Calculated properties

A Ga atom (bonded to 5 O; 2.52 Å from the defect) at interstitial H (charge +1; as a hydroxyl; nearest metals Ga at 2.4 Å, Ga at 2.5 Å, Ga at 2.9 Å, In at 3.0 Å and Ga at 3.1 Å) in amorphous ternary oxide containing indium and gallium in a mole ratio of 1 to 5 was studied in HSE06 on r2SCAN geometries (remark: such values missed their lab check; a learned potential made the glass; includes a lasting rearrangement of the glass), where its quadrupole coupling C_Q of ⁷¹Ga equals 23.0 MHz.

Within LAK on r2SCAN geometries, a Ga atom (neighbours O at 1.87, 1.89, 1.95 and 1.98 Å; H at 1.93 Å; nearest metal In at 3.03 Å; 1.93 Å from the defect) at an O vacancy with one H 2.6 Å away (charge -1; as H on metal; the missing O was bonded to 3 In and 1 Ga; the metals nearest to the vacant site are In at 1.7 Å, Ga at 2.2 Å, In at 2.2 Å, Ga at 2.5 Å and Ga at 3.5 Å) in amorphous ternary oxide containing indium and gallium in a mole ratio of 2 to 1 (remark: such values missed their lab check; a learned potential made the glass; metals trap two of the electrons, and in HSE06 such forms are almost never as stable as charge +1) is found to have a quadrupole coupling C_Q of ⁷¹Ga of 10.5 MHz and a field-gradient asymmetry η of 0.39.

Within HSE06 on r2SCAN geometries, a Ga atom (bonded to 5 O; 3.06 Å from the defect) at interstitial H (charge -1; as a hydroxyl; nearest metals Ga at 2.5 Å, Ga at 2.6 Å, Ga at 3.1 Å, Ga at 3.1 Å and Ga at 3.2 Å) in amorphous Ga2O3 (remark: such values missed their lab check; a learned potential made the glass; metals trap two of the electrons; includes a lasting rearrangement of the glass) is found to have a quadrupole coupling C_Q of ⁷¹Ga of -21.1 MHz.

Within HSE06 on r2SCAN geometries, a Ga atom (bonded to 4 O at 1.81 to 1.96 Å) (the lower in coupling of 2 such) in amorphous Ga-Zn oxide (Ga:Zn = 2:1) (defect-free, quenched sample 4) (remark: such values missed their lab check; a learned potential made the glass) is found to have a quadrupole coupling C_Q of ⁷¹Ga of 20.6 MHz.

Within HSE06 on r2SCAN geometries, a Ga atom (bonded to 4 O at 1.80 to 1.85 Å) in amorphous phase of In-Ga-Zn-O with 1:4:1 cation stoichiometry (no defects, quench #3) (remark: such values missed their lab check; a learned potential made the glass) is found to have a quadrupole coupling C_Q of ⁷¹Ga of -10.3 MHz.

Within HSE06 on r2SCAN geometries, a Ga atom (neighbours O at 1.82, 1.86 and 1.88 Å; H at 1.55 Å; nearest metal Ga at 3.14 Å; 1.55 Å from the defect) at an O vacancy holding one H (charge +1; as H on metal; the missing O was bonded to 3 Ga; nearest metals Ga at 1.8 Å, Ga at 2.3 Å, Ga at 3.1 Å, Zn at 3.1 Å and Ga at 3.5 Å) in amorphous ternary oxide containing gallium and zinc in a mole ratio of 5 to 1 (remark: such values missed their lab check; a learned potential made the glass) is found to have a quadrupole coupling C_Q of ⁷¹Ga of -25.0 MHz and a field-gradient asymmetry η of 0.19.

Within HSE06 on r2SCAN geometries, a Ga atom (bonded to 4 O at 1.82 to 1.88 Å) in amorphous phase of In-Ga-Zn-O with 1:2:1 cation stoichiometry (no defects, quench #6) (remark: such values missed their lab check; a learned potential made the glass) is found to have a quadrupole coupling C_Q of ⁷¹Ga of 14.6 MHz.

Within HSE06 on r2SCAN geometries, a Ga atom (bonded to 5 O at 1.89 to 2.19 Å) in amorphous In-Ga-Zn oxide (In:Ga:Zn = 2:3:1) (defect-free, quenched sample 5) (remark: such values missed their lab check; a learned potential made the glass) is found to have a quadrupole coupling C_Q of ⁷¹Ga of -7.7 MHz.

A Ga atom (bonded to 4 O; to 5 O without the defect; 3.49 Å from the defect) at interstitial H (charge -1; as a hydroxyl; nearest metals Ga at 2.6 Å, In at 2.6 Å, In at 2.6 Å, Ga at 3.1 Å and In at 3.2 Å) in amorphous ternary oxide containing indium and gallium in a mole ratio of 1 to 1 was studied in LAK on r2SCAN geometries (remark: such values missed their lab check; a learned potential made the glass; it may ionize in a larger cell; metals trap two of the electrons, and in HSE06 such forms are almost never as stable as charge +1; includes a lasting rearrangement of the glass), where its quadrupole coupling C_Q of ⁷¹Ga equals -21.6 MHz.

A Ga atom (bonded to 4 O; 3.67 Å from the defect) at an O vacancy holding one H (charge +1; as H on metal; the missing O was bonded to 2 In and 2 Zn; nearest metals Zn at 2.0 Å, In at 2.3 Å, In at 2.3 Å, Zn at 3.0 Å and Zn at 3.1 Å) in amorphous In-Ga-Zn oxide (In:Ga:Zn = 2:1:3) was studied in r²SCAN (remark: such values missed their lab check; a learned potential made the glass), where its quadrupole coupling C_Q of ⁷¹Ga equals -8.8 MHz and its field-gradient asymmetry η equals 0.46.

A Ga atom (bonded to 5 O at 1.85 to 2.07 Å) in amorphous phase of In-Ga-Zn-O with 3:2:1 cation stoichiometry (no defects, quench #7) was studied in r²SCAN (remark: such values missed their lab check; a learned potential made the glass), where its quadrupole coupling C_Q of ⁷¹Ga equals -26.9 MHz and its field-gradient asymmetry η equals 0.28.

A Ga atom (bonded to 5 O at 1.81 to 2.07 Å) in amorphous ternary oxide containing gallium and zinc in a mole ratio of 1 to 1 (no defects, quench #4) was studied in HSE06 on r2SCAN geometries (remark: such values missed their lab check; a learned potential made the glass), where its quadrupole coupling C_Q of ⁷¹Ga equals -18.0 MHz.

Within r²SCAN, a Ga atom (bonded to 4 O; 3.30 Å from the defect) at an O vacancy holding one H (charge +1; as H on metal; the missing O was bonded to 1 In, 1 Ga and 1 Zn; nearest metals Zn at 1.8 Å, In at 2.0 Å, Ga at 2.5 Å, Ga at 3.3 Å and In at 3.7 Å) in amorphous InGaZnO4 (cooled at 3 K/ps) (remark: such values missed their lab check; a learned potential made the glass) is found to have a quadrupole coupling C_Q of ⁷¹Ga of 25.2 MHz and a field-gradient asymmetry η of 0.26.

A Ga atom (bonded to 4 O; to 5 O without the defect; 2.28 Å from the defect) at an O vacancy holding two H (charge +2; as one H on metal and a hydroxyl; the missing O was bonded to 3 Ga; nearest metals Ga at 1.8 Å, Ga at 2.3 Å, Ga at 2.7 Å, Ga at 3.0 Å and Ga at 3.0 Å) in amorphous ternary oxide containing indium and gallium in a mole ratio of 1 to 2 was studied in r²SCAN (remark: such values missed their lab check; a learned potential made the glass), where its quadrupole coupling C_Q of ⁷¹Ga equals 24.8 MHz and its field-gradient asymmetry η equals 0.36.

Within HSE06 on r2SCAN geometries, a Ga atom (bonded to 4 O at 1.81 to 1.85 Å) in amorphous phase of In-Ga-Zn-O with 1:1:4 cation stoichiometry (no defects, quench #6) (remark: such values missed their lab check; a learned potential made the glass) is found to have a quadrupole coupling C_Q of ⁷¹Ga of 15.5 MHz.

Within r²SCAN, a Ga atom (bonded to 4 O; 3.25 Å from the defect) at an O vacancy (charge +2; the missing O was bonded to 2 In and 1 Ga; nearest metals Ga at 2.0 Å, In at 2.2 Å, In at 2.5 Å, Ga at 3.3 Å and Zn at 3.6 Å) in amorphous phase of In-Ga-Zn-O with 2:1:2 cation stoichiometry (remark: such values missed their lab check; a learned potential made the glass; includes a lasting rearrangement of the glass) is found to have a quadrupole coupling C_Q of ⁷¹Ga of 31.5 MHz and a field-gradient asymmetry η of 0.46.

A Ga atom (with a share of the trapped electrons; neighbours O at 1.87, 1.97 and 2.01 Å; nearest metal Zn at 2.47 Å; 4.79 Å from the defect) at interstitial H (charge -1; as a hydroxyl; nearest metals Ga at 2.3 Å, Zn at 2.6 Å, In at 2.7 Å, Ga at 2.8 Å and In at 2.8 Å) in amorphous In-Ga-Zn oxide (In:Ga:Zn = 3:1:2) was studied in r²SCAN (remark: such values missed their lab check; a learned potential made the glass; it may ionize in a larger cell; metals trap two of the electrons, and in HSE06 such forms are almost never as stable as charge +1), where its quadrupole coupling C_Q of ⁷¹Ga equals -26.9 MHz and its field-gradient asymmetry η equals 0.41.

Within LAK on r2SCAN geometries, a Ga atom (bonded to 4 O; 2.72 Å from the defect) at an O vacancy (charge +2; the missing O was bonded to 2 Ga and 1 Zn; nearest metals Ga at 1.8 Å, Zn at 1.9 Å, Ga at 2.7 Å, Ga at 2.7 Å and Ga at 3.4 Å) in amorphous phase of In-Ga-Zn-O with 2:1:1 cation stoichiometry (remark: such values missed their lab check; a learned potential made the glass) is found to have a quadrupole coupling C_Q of ⁷¹Ga of 32.1 MHz.

Within LAK on r2SCAN geometries, a Ga atom (neighbours O at 1.83, 1.86 and 1.88 Å; H at 1.57 Å; nearest metal In at 3.05 Å; 1.57 Å from the defect) at an O vacancy with one H 3.2 Å away (charge -1; as H on metal; the missing O was bonded to 1 In, 1 Ga and 1 Zn; the metals nearest to the vacant site are In at 1.7 Å, In at 2.0 Å, In at 2.3 Å, Zn at 2.3 Å and Zn at 3.7 Å) in amorphous phase of In-Ga-Zn-O with 5:1:6 cation stoichiometry (remark: such values missed their lab check; a learned potential made the glass; the structure isn't a minimum in HSE06; metals trap two of the electrons, and in HSE06 such forms are almost never as stable as charge +1) is found to have a quadrupole coupling C_Q of ⁷¹Ga of -17.4 MHz and a field-gradient asymmetry η of 0.54.

A Ga atom (bonded to 4 O at 1.82 to 1.86 Å) (the higher in coupling of 2 such) in amorphous phase of In-Ga-Zn-O with 1:3:6 cation stoichiometry (no defects, quench #7) was studied in r²SCAN (remark: such values missed their lab check; a learned potential made the glass), where its quadrupole coupling C_Q of ⁷¹Ga equals 12.0 MHz and its field-gradient asymmetry η equals 0.62.

A Ga atom (neighbours O at 1.81, 1.89 and 1.90 Å; H at 1.62 Å; nearest metal Ga at 2.98 Å; 1.62 Å from the defect) at an O vacancy holding one H (charge +1; as H on metal; the missing O was bonded to 1 Ga and 3 Zn; nearest metals Ga at 1.8 Å, Zn at 2.3 Å, Zn at 2.4 Å, Zn at 2.5 Å and Zn at 3.6 Å) in amorphous ternary oxide containing gallium and zinc in a mole ratio of 1 to 2 was studied in HSE06 on r2SCAN geometries (remark: such values missed their lab check; a learned potential made the glass; the sign means little, as η is near 1), where its quadrupole coupling C_Q of ⁷¹Ga equals -12.7 MHz and its field-gradient asymmetry η equals 0.96.

A Ga atom (bonded to 4 O; 2.30 Å from the defect) at interstitial H (charge +1; as a hydroxyl; nearest metals Ga at 2.3 Å, In at 2.5 Å, Ga at 2.8 Å, In at 2.9 Å and Zn at 3.0 Å) in amorphous phase of In-Ga-Zn-O with 5:1:3 cation stoichiometry was studied in r²SCAN (remark: such values missed their lab check; a learned potential made the glass; includes a lasting rearrangement of the glass), where its quadrupole coupling C_Q of ⁷¹Ga equals 22.2 MHz and its field-gradient asymmetry η equals 0.41.